Calculated properties

interstitial hydrogen near the interface between Al₂O₃ and Ge(001), 2.2 Å into the amorphous Al2O3 from interface 2, the lower (001) face of Ge against Al2O3, bonded to 1 O at charge +1, bonded to 1 O at charge -1 | HSE06 (remark: one site in one model; a metastable level; the H stays a proton, with its electrons on the stack's own atoms; this method missed its lab check) | (0/-1) charge transition level above the Ge VBM: 0.21 eV | (0/-1) charge transition level below the CBM of Ge: 0.45 eV | Et − Ev (0/-1), a-Al₂O₃: 2.47 eV | depth of the (0/-1) defect level below the conduction band edge of amorphous Al₂O₃: 2.97 eV
N incorporated in place of trivalent Ge (bonded to three Ge) near the interface of the GeO₂/Ge(001) stack, 1.4 Å into the Ge from interface 2 | HSE06 (remark: one site in one model; a metastable level; this method missed its lab check) | (0/-1) charge transition level above the Ge VBM: 0.46 eV | (-1/-2) charge transition level above the Ge VBM: 0.31 eV
vacant Ge site near the boundary between HfO₂ and a Ge(001) substrate, 1.8 Å into the Ge from interface 1, the upper (001) face of Ge against HfO2, at a site bonded to 4 Ge | TASK (remark: one site in one model; one charge is only metastable; the defect moves or rebonds away from this site; includes a wider rearrangement of the stack; not converged with the cell's size; the same calculation in HSE06 missed its lab check) | (+2/+1) charge transition level above the Ge VBM: 1.12 eV | (+2/-2) charge transition level above the Ge VBM: 0.82 eV
a Ge dangling bond (backed by three Ge) near the interface of SiO2 on Ge(001), 1.0 Å into the Ge from interface 2 | HSE06 (remark: one site in one model; one charge is only metastable; this method failed its lab check on Si and SiC) | (+1/0) charge transition level above the Ge VBM: -0.45 eV | (0/-1) charge transition level above the Ge VBM: -0.07 eV
Si vacancy near the Si(001)/pseudomorphic Ge interface, 7.5 Å into the Si from interface 1, at a site bonded to 4 Si | TASK (remark: one site in one model; one charge is only metastable; the same calculation in HSE06 missed its lab check) | (0/-1) charge transition level above the Ge VBM: -0.30 eV | (-1/-2) charge transition level above the Ge VBM: -0.27 eV